[PBE+D3(BJ)] WMoS₂Te₂ [#156], Bi-on-W substitution, 1 in 4: ΔE_sub = 3.83 eV
[PBE] HfSnO₄ [#31], Pb-on-Sn substitution, 1 in 4: ΔE_sub = 2.58 eV
[r²SCAN] vacancy-ordered double perovskite Rb2SnBr6 [Fm-3m], In substituting for Sn, 1 in 4: ΔE_sub = 0.78 eV
[r²SCAN] calcium pernitride [#139], P-on-N substitution, 1 in 16: ΔE_sub = 0.90 eV
[PET-OMat-S (machine-learned potential)] ZrPtS₂Se₂ [#156], vanadium-on-Zr substitution, 1 in 4 (remark: doubtful: it includes the strain energy of another functional's geometry): ΔE_sub = 2.46 eV
[PET-OMat-S (machine-learned potential)] alpha′-Ag₃In, Cu-on-Ag substitution, 1 in 24: ΔE_sub = 0.33 eV
[PBE] Mg₃CdZn₂O₆ [#156], Ag-on-Mg substitution (site 3 of 3), 1 in 9: ΔE_sub = 6.16 eV
[PW91] TiSi₃O₈ [#71], N-on-O substitution (site 2 of 3), 1 in 24 (remark: doubtful: it includes the strain energy of another functional's geometry): ΔE_sub = 4.43 eV
[PBE] α-Si3N4 [P31c], Ge substituting for Si (site 2 of 2), 1 in 12: ΔE_sub = 2.59 eV
[LDA] In₂NAs [#160], Hg-on-In substitution (3-fold site), 1 in 14 (remark: doubtful: it includes the strain energy of another functional's geometry): ΔE_sub = 0.99 eV
[PBE] W₂MoSi₆ [#69], Zr-on-W substitution, 1 in 6: ΔE_sub = 0.30 eV
[r²SCAN] CoWP [#62], Zn-on-Co substitution, 1 in 8 (remark: doubtful: it includes the strain energy of another functional's geometry): ΔE_sub = 2.54 eV
[PET-OMAD-S (machine-learned potential)] C15 ScIr₂, Mg-on-Sc substitution, 1 in 8: ΔE_sub = 1.54 eV
[PET-OMat-S+D3(BJ) (machine-learned potential)] Zn₂SSe [#186], P-on-S substitution, 1 in 8: ΔE_sub = 2.00 eV
[r²SCAN] CoSbS [P213], P substituting for S, 1 in 8: ΔE_sub = 1.01 eV
[LDA] ZB indium monoarsenide, Pb-on-In substitution, 1 in 16 (remark: doubtful): ΔE_sub = 1.07 eV